Calculated properties

At the phonons alone in r2SCAN, at 300 K level, B2 nickel monoaluminide shows a mean free path of electrons at 300 K in r2SCAN of 18.9 nm.